[HISS] interstitial O in amorphous InGaZnO4 (cooled at 270 K/ps), at a site where it rests at charge 0 as a peroxide ion, with O bonded to Ga at 1.90 Å, Ga at 2.04 Å, and O bonded to In at 2.31 Å, Zn at 2.31 Å, In at 2.63 Å (remark: a learned potential made the glass; not checked against measurements, and a related check on crystals missed; a single hole may be bound too weakly; one site in one model): effective correlation energy U = -1.56 eV